At the r²SCAN level, ScVB₄ (P6/mmm, hexagonal) shows a r2SCAN resistivity of a square wire of width 8 nm at 300 K of 24.0 μΩ-cm. In experiments on SiO2 (phase not stated), the electronic permittivity is 2.37. At the r²SCAN level, SiO2 (Cc) shows a high-frequency dielectric constant of 2.19. According to HSE06+D3, CuIn₃S₅ (C222, orthorhombic) has a computed smallest direct band-gap energy Eg,dir of 1.74 eV, a theoretical density of 4.47 g/cm³ and an E_compound − E_competing phases of 115 meV per atom. At the r²SCAN level, Mg₂OsH₆ (P3̄m1, trigonal) shows a magnetization M of 0.00 μB per atom. At the r²SCAN level, CsSrAu₄ (P6/mmm, hexagonal) shows an atomic volume of 29.4 Å³/atom. At the r²SCAN level, D0a NbNi₃ shows a magnetization M of 0.00 μB per atom. According to r²SCAN, CsAl₂Ge₃SiTe₂ (Amm2, orthorhombic) has an atomic volume of 28.7 Å³/atom. At the PBEsol, quasi-harmonic to first order level, ReB₆ (P6̄m2, hexagonal) shows a PBEsol coefficient of linear thermal expansion (CLTE) at 300 K, averaged over the three axes of 4.6 10⁻⁶/K, an average αL (PBEsol, 300–1000 K) of 6.6 10⁻⁶/K and an average Grüneisen parameter at 300 K (PBEsol) of 1.22. According to r²SCAN, Ti2NbN3 (P-3m1) has an E_f of -1.67 eV/atom. At the r2SCAN+rVV10 level, MoTeO5 (Ima2) shows an E_f of -1.62 eV/atom. According to r²SCAN, LiMgAlH6 (P321) has an atomic volume of 8.8 Å³/atom. According to r²SCAN, Hg₁₆Pb₇Se₅ (P4/mmm, tetragonal) has an atomic volume of 27.6 Å³/atom.